DFT results

| compound | symmetry | functional | B0 [GPa] |
|---|---|---|---|
| La6Al2CO | Fm-3m | DFT-LDA | 72 |
| Pb6SiO8 | F-43m | DFT-LDA | 44 |